CsHg2InTe4 (I222); DFT (PBEsol); lowest ω_opt(Γ) (< 0 if imaginary): 15.41 cm^-1
IrV7 (I4/mmm, No. 139); DFT (r2SCAN); density of states within about 0.2 eV of the Fermi energy: 0.893 states/eV per atom; shear modulus (VRH average): 72.88 GPa; aggregate Young's modulus Y (VRH): 197.3 GPa; C11: 313.2 GPa; C12: 199.7 GPa; C13: 160.7 GPa
PbCd2Se2Te (P3m1, No. 156); DFT (r2SCAN); cell volume per atom: 33.8 Å^3/atom
Al5Mn2Sc (I4/mmm, No. 139), (001) in-plane biaxial strain of +1.6%; DFT (PBEsol); net spin moment: 0.00 μB per atom
PF3 (phosphorus trifluoride) (Ama2, No. 40), at 4 GPa; G0W0+BSE; binding energy Eb of the lowest-energy direct exciton: 2.214 eV; EX (lowest bright state): 7.740 eV; refractive index at 589 nm including excitonic effects: 1.507
AuCaO2 (Cmmm, No. 65), in the SrAuO2 lattice; DFT (r2SCAN); K0: 64 GPa
SnCuRhTi (F-43m, No. 216); PET-MAD-S 1.6 (machine-learned potential) (remark: without LO-TO splitting); highest optical phonon frequency at Γ: 205 cm^-1
GaIn4AsBi4 (R3m, No. 160); hybrid DFT (HSE06); computed band gap Eg: 0.00 eV
Bi2LaO4Cl (P4/mmm, No. 123), +1% (001) biaxial strain, out-of-plane dimension fixed; HISS; photon energy at which the absorption coefficient reaches 10 μm⁻¹: 4.320 eV; reflectance R at λ = 589 nm: 14.36 %; n(589 nm): 2.220; extinction coefficient at 589 nm: 0.000; n(193 nm): 2.807; extinction coefficient at 193 nm: 1.036
MnAu4Te4 (I-42m, No. 121); DFT (PBEsol); lowest ω_opt(Γ) (< 0 if imaginary): 15.80 cm^-1
Ga2Ti6N (Fm-3m, No. 225); DFT (r2SCAN) (remark: doubtful: the cell is unstable against strain in DFT); C11: 85.32 GPa; C12: 179.4 GPa; C44: 85.87 GPa
PS3F (Pc, No. 7), +3.6% (100) biaxial strain, out-of-plane dimension fixed; HSE06+D3; CBM effective mass: 1.71 m_0
Si5Ge3C2 (Cm, No. 8), at 12 GPa; DFT (r2SCAN); unit cell dimension a: 11.71 angstrom; unit cell dimension b: 3.449 angstrom; c: 8.620 angstrom; density: 4.213 g cm⁻³; mean distance to the closest neighbouring atom: 1.986 angstrom; shortest Si–neighbor distance in the first coordination shell: 1.869 angstrom
MoSi2 (molybdenum disilicide) (Pnma, No. 62); DFT (r2SCAN); computed band gap Eg: 0.00 eV
Ba3Ge2Si2 (Immm); DFT (r2SCAN); cell volume per atom: 29.3 Å^3/atom
Na2GeMoN4 (I-4, No. 82); DFT (PBEsol); CBM effective mass: 0.68 m_0